Ti2Ag (I4/mmm), on the lattice of Zr2Ag by DFT-PBE (remark: doubtful: the average over energy may be far from the value at the Fermi level itself, and can even change the other way) => average DOS within approximately ±0.2 eV of the Fermi level 0.699 states/eV per atom
Sc2Al (P63/mmc) by DFT (LDA) => average DOS within approximately ±0.2 eV of the Fermi level 1.366 states/eV per atom
Ni₂AlGe (Fm3̄m), using the Ni₂MnGe cell parameters by DFT-PBE => average DOS within approximately ±0.2 eV of the Fermi level 0.335 states/eV per atom, Fermi velocity averaged over the Fermi surface 7.232 10⁵ m/s, maximum site-projected spin moment 0.000 μ_B
Au₂I₃ (R3̄c), under an applied pressure of 8 GPa by r2SCAN+D3(BJ) => average DOS within approximately ±0.2 eV of the Fermi level 0.674 states/eV per atom
WTiCSi (R3m) by DFT-r2SCAN => average DOS within approximately ±0.2 eV of the Fermi level 0.692 states/eV per atom, Fermi velocity averaged over the Fermi surface 3.931 10⁵ m/s
FeNi (Pm-3m) by AM05 => average DOS within approximately ±0.2 eV of the Fermi level 1.632 states/eV per atom, Fermi velocity averaged over the Fermi surface 2.550 10⁵ m/s, spin polarization near EF -79.47 %, maximum site-projected spin moment 2.700 μ_B; vs lab value: Fe0.5Ni0.5 (alloy, Fm-3m): ordered moment 2.6 μB (for Fe, neutron diffraction and magnetometry)
Au₂GeCO (Amm2) by PBE+D3(BJ) => average DOS within approximately ±0.2 eV of the Fermi level 0.274 states/eV per atom
TiWCoAl₃ (Amm2) by DFT-PBE => average DOS within approximately ±0.2 eV of the Fermi level 0.641 states/eV per atom, spin polarization near EF -24.11 %, maximum site-projected spin moment 0.453 μ_B
NiCuAl₂ (P4/mmm), (001) biaxial strain, ε = +3.6% by DFT-PBE => average DOS within approximately ±0.2 eV of the Fermi level 0.265 states/eV per atom, Fermi velocity averaged over the Fermi surface 8.814 10⁵ m/s, energy relative to the unstrained structure 12.99 meV atom⁻¹, direction-averaged in-plane stress σip (positive for tension) 4.474 GPa
Fe₂CoPd₃Ni₂ (Pmmm), ε_biax = +3% in the (100) plane, all other strains zero by DFT (LDA) => average DOS within approximately ±0.2 eV of the Fermi level 0.727 states/eV per atom, spin polarization near EF -57.93 %, maximum site-projected spin moment 2.925 μ_B, energy relative to the unstrained structure 30.86 meV atom⁻¹, direction-averaged in-plane stress σip (positive for tension) 12.80 GPa
TiN, ε_biax = +2% in the (110) plane, all other strains zero by DFT-PBEsol => average DOS within approximately ±0.2 eV of the Fermi level 0.427 states/eV per atom, Fermi velocity averaged over the Fermi surface 6.967 10⁵ m/s, energy relative to the unstrained structure 14.85 meV atom⁻¹, direction-averaged in-plane stress σip (positive for tension) 13.27 GPa
TaMnMoP3 (R3) by DFT-PBE => average DOS within approximately ±0.2 eV of the Fermi level 0.645 states/eV per atom, spin polarization near EF -6.26 %, maximum site-projected spin moment 1.015 μ_B, direction-averaged ωp 3.325 eV, basal-plane Drude plasma energy ħω_p 2.851 eV, free-carrier plasma energy in the c direction 4.112 eV
CuInO2 (P3m1) by DFT (LDA) => average DOS within approximately ±0.2 eV of the Fermi level 0.414 states/eV per atom, Fermi velocity averaged over the Fermi surface 1.950 10⁵ m/s
Ti₂W₅ (Fmmm) by BLYP => average DOS within approximately ±0.2 eV of the Fermi level 0.902 states/eV per atom
KSnO₃ (P4mm), [100], [001] shear strain component = +5.4% by DFT-PBE => average DOS within approximately ±0.2 eV of the Fermi level 0.986 states/eV per atom, energy relative to the unstrained structure 3.083 meV atom⁻¹, tangential stress 1.051 GPa
PtMn₃ (Pm3̄m) by DFT-PBE => average DOS within approximately ±0.2 eV of the Fermi level 1.188 states/eV per atom, spin polarization near EF 16.60 %, maximum site-projected spin moment 0.708 μ_B; vs lab value: ordered moment 3 μB (cubic, for Mn, 77 K)